{"compound": "amorphous HfO2 bearing 6.7 OH groups per square nanometer", "system": "surface Hf atom (bonded to 6 O, and to O of the adsorbate; 3.2 Å below the adsorbate-free surface's top heavy atom) beside intact adsorbed acetylacetone (enol), coverage 0.84 × 10¹⁴ cm⁻²", "method": "HSE06 ΔSCF on r2SCAN+rVV10 geometries", "remark": "its lab check passed, but had no case like this; one small patch, and a learned potential made the glass; less sure for a transition metal in a compound", "Hf 4f7/2 relative binding energy (substrate line set to zero) [eV]": 0.34}